r²SCAN + T-matrix and Boltzmann transport predicts that palladium incorporated on the silicon sublattice (PdSi) in 4H-carborundum (#186) (4H, Si(h) site, charge state -1, 3 unpaired electrons, free-carrier scattering neglected, defect concentration 1×10²⁰ cm⁻³) (remark: this method missed its lab check on dopants that give free carriers; leaves out scattering by the defect's spin or reorientation) has an average phonon-defect relaxation rate 1/τ at 2 THz, mass mismatch only of 0.69 ns⁻¹, an average phonon-defect relaxation rate 1/τ at 3 THz, mass mismatch only of 5.1 ns⁻¹, an average phonon-defect relaxation rate 1/τ at 4 THz, mass mismatch only of 31 ns⁻¹, an average phonon-defect relaxation rate 1/τ at 6 THz, mass mismatch only of 370 ns⁻¹, an average phonon-defect relaxation rate 1/τ at 8 THz, mass mismatch only of 86 ns⁻¹ and an average phonon-defect relaxation rate 1/τ at 12 THz, mass mismatch only of 63 ns⁻¹.